Computed values

## unsupported w-GaN(0001) film (P6_3mc, 6 cation layers), 2×2 cell, with 2 × (NH2⁻ added on the positive face and H⁺ added on the negative face) per 35 Å² cell
r2SCAN+rVV10 results
remark: not checked against measurements
⟨d_bond⟩ in cation layer 1 from the P+ face: 1.941 angstrom
⟨d_bond⟩ in cation layer 2 from the P+ face: 1.933 angstrom
⟨d_bond⟩ in cation layer 3 from the P+ face: 1.939 angstrom
⟨d_bond⟩ in cation layer 4 from the P+ face: 1.939 angstrom
⟨d_bond⟩ in cation layer 5 from the P+ face: 1.938 angstrom
⟨d_bond⟩ in cation layer 6 from the P+ face: 1.922 angstrom

## a free-standing (110) film of 8 cation layers cut from monoclinic (P21/c) Hf0.5Zr0.5O2, Hf and Zr in alternate planes, with 1 × (O added as a peroxide) on each face per 38 Å² cell
r2SCAN+rVV10 results
remark: not checked against measurements
⟨d_bond⟩ in cation layer 1 from the higher-E_vac face: 2.092 angstrom
⟨d_bond⟩ in cation layer 2 from the higher-E_vac face: 2.150 angstrom
⟨d_bond⟩ in cation layer 3 from the higher-E_vac face: 2.126 angstrom
⟨d_bond⟩ in cation layer 4 from the higher-E_vac face: 2.129 angstrom
⟨d_bond⟩ in cation layer 5 from the higher-E_vac face: 2.129 angstrom
⟨d_bond⟩ in cation layer 6 from the higher-E_vac face: 2.127 angstrom

## freestanding rutile-type GeO₂ (P42/mnm) nanosheet with (101) faces and a thickness of 6 cation layers, 2×1 cell, with 5 HF taken up on each face per 46 Å² cell
r2SCAN+rVV10 results
remark: not checked against measurements; some molecules are loosely bound and turn easily; sensitive to the arrangement of H
⟨d_bond⟩ in cation layer 1 from the higher-E_vac face: 1.864 angstrom
⟨d_bond⟩ in cation layer 2 from the higher-E_vac face: 1.887 angstrom
⟨d_bond⟩ in cation layer 3 from the higher-E_vac face: 1.887 angstrom
⟨d_bond⟩ in cation layer 4 from the higher-E_vac face: 1.887 angstrom
⟨d_bond⟩ in cation layer 5 from the higher-E_vac face: 1.888 angstrom
⟨d_bond⟩ in cation layer 6 from the higher-E_vac face: 1.856 angstrom

## unsupported w-AlN(0001) film (P6_3mc, 6 cation layers), 2×2 cell, with 1 × (F⁻ added on the positive face and H⁺ added on the negative face) per 33 Å² cell, faces named by its polarization as cut
r2SCAN+rVV10 results
remark: not checked against measurements; the film left that phase as it relaxed, and what it became depends on the search
⟨d_bond⟩ in cation layer 1 from the P+ face: 1.837 angstrom
⟨d_bond⟩ in cation layer 2 from the P+ face: 1.875 angstrom
⟨d_bond⟩ in cation layer 3 from the P+ face: 1.878 angstrom
⟨d_bond⟩ in cation layer 4 from the P+ face: 1.877 angstrom
⟨d_bond⟩ in cation layer 5 from the P+ face: 1.871 angstrom
⟨d_bond⟩ in cation layer 6 from the P+ face: 1.853 angstrom

## unsupported 5-cation-layer HfO₂ (010) slab cleaved from the monoclinic P21/c phase, bare
r2SCAN+rVV10 results
remark: not checked against measurements
avg. bond length (cation layer no. 1 from the surface, top/bottom avg.): 2.078 angstrom
avg. bond length (cation layer no. 2 from the surface, top/bottom avg.): 2.125 angstrom
avg. bond length (cation layer no. 3 from the surface, top/bottom avg.): 2.120 angstrom

## freestanding (111)-oriented cubic fluorite CeO₂ (Fm-3m) film 5 cation layers thick, at +2% biaxial strain, bare
r2SCAN+rVV10 results
remark: not checked against measurements
avg. bond length (cation layer no. 1 from the surface, top/bottom avg.): 2.358 angstrom
avg. bond length (cation layer no. 2 from the surface, top/bottom avg.): 2.358 angstrom
avg. bond length (cation layer no. 3 from the surface, top/bottom avg.): 2.362 angstrom

## freestanding rutile-type TiO₂ (P42/mnm) nanosheet with (110) faces and a thickness of 4 cation layers, 2×1 cell, with 1 × (3 O replaced by 2 N) on each face per 38 Å² cell
r2SCAN+rVV10 results
remark: not checked against measurements
avg. bond length (cation layer no. 1 from the surface, top/bottom avg.): 1.905 angstrom
avg. bond length (cation layer no. 2 from the surface, top/bottom avg.): 1.959 angstrom